PET-MAD (a learned potential) predicts that the ruthenium (0001) surface with adsorbed O from an O₂ exposure of 3 × 10⁻⁶ Torr·s at 300 K has a differential adsorption energy ΔE_diff of the last O adatoms of -2.78 eV and an average oxygen chemisorption energy of -3.39 eV.